Simulation summary

Compound  Space group  System  Functional  Result
rhombohedral CNbSiZr  R3m, no. 160  -  PW91  average DOS within approximately ±0.2 eV of the Fermi level 0.685 states/eV per atom; average band velocity magnitude at EF 3.427 10⁵ m/s
MnCd2ZnO4  P3m1  on the lattice of MgCd2ZnO4  PBEsol  average DOS within approximately ±0.2 eV of the Fermi level 0.089 states/eV per atom; spin polarisation of the electronic states near the Fermi level 57.53 %; maximum spin magnetic moment on a single atom 4.209 Bohr magnetons